{"formula": "supported Au5 cluster on low-cristobalite SiO2(101) covered with OSiMe3 at 2.4 groups/nm² and OH at 2.4 groups/nm²", "case": "lowest flat-lying form", "xc": "r2SCAN+rVV10", "remark": "may include a change of the surface itself; an atom lies within the surface; the flat form isn't level", "minimum Au-Au interatomic distance in the cluster [Å]": 2.59, "min. distance to a surface hydrogen atom [Å]": 2.35, "total Bader charge of the cluster [e]": -0.04, "net Hirshfeld spin moment of the cluster [Bohr magnetons]": 0.8, "adhesion energy from a single-point free-cluster reference at the supported geometry (positive if bound) [eV]": 1.70}